First-principles data

With rev-vdW-DF2, we obtain for MeSH adsorbed on bare Mo(110) (adsorbed as the whole molecule, 0.89 per square nanometre) (remark: the same calculation in r2SCAN+rVV10 missed its lab check; at best metastable, as a reacted form is lower in r2SCAN+rVV10) an adsorption energy (negative if bound) of -1.63 eV. Calculations on a defect pair of a vacant scandium site and a boron atom occupying a scandium lattice site in bixbyite Sc2O3 (minimum-energy geometry along the jump path) with r2SCAN (remark: a rival form or path lies close; not checked against measurements) yield a relaxation volume (charge -3, Fermi level at the valence band top) of 7.0 Å³ and a relaxation volume (charge -3, Fermi level at the conduction band bottom) of 3.1 Å³. Calculations on lone strontium atom on a free-standing one-layer h-BN membrane with a 21.8° pentagon/heptagon tilt grain boundary of the B-B bonded type (relaxed adsorption configuration, approached from below) with r2SCAN+rVV10 yield a Bader charge of Sr of 0.86 e, a Hirshfeld moment of Sr of 0.57 μB, a net spin moment of 0 μB and a shortest Sr-B distance of 2.67 Å. With PBE0-D3(BJ), we obtain for gaseous Cu(nacnac)(OH2) (nacnac: N,N'-dimethyl-2,4-pentanediiminato) a shortest Cu-N distance (centre to ligand) of 1.890 Å, a longest Cu-N distance (centre to ligand) of 1.898 Å, a Cu-O distance (centre to ligand) of 2.133 Å, an intrinsic atomic orbital charge on the central Cu of 0.65 e and a Bader charge on the central Cu of 0.60 e. Calculations on the fragmentation of an isolated MgH(NH2) molecule into MgH⁻ and NH2 upon electron attachment with B2GP-PLYP-D3(BJ)//ωB97X-D3(BJ) (remark: not checked against measurements) yield a thermochemical threshold energy at 0 K of 2.88 eV. With r2SCAN, we obtain for Hf0.5Zr0.5O2 (Pca2₁) ((111) thin film, in-plane biaxial strain +2%, one Hf16Zr16O64 quasirandom supercell, homogeneous ferroelectric switching along the polar/spacer layer-exchange path) (remark: not checked against measurements; another path to the same state is lower) a switching barrier of 47.2 meV per formula unit. With CCSD(T)//PBE0-D3(BJ), we obtain for the gas-phase reaction Al(acac)Cl2 → Al(CH3C(O)CHC(CH2)O)Cl + HCl (acac: acetylacetonate) (remark: not checked against measurements) a reaction enthalpy at 298 K of 281.2 kJ/mol. With DD-r2SCAN + one-dimensional multiphonon theory with HSE06 coupling, we obtain for Co on Si's site in 4H-SiC in P63mc (on the hexagonal site of Si, net spin 1 μB at charge 0 and 2 μB at charge -1, in a metastable form at charge -1) (remark: from an extrapolated curve; other routes probably dominate; such values missed their lab check badly, and real capture can be far faster) a direct multiphonon capture cross-section at 300 K (hole capture at charge -1) of 7.4e-19 cm².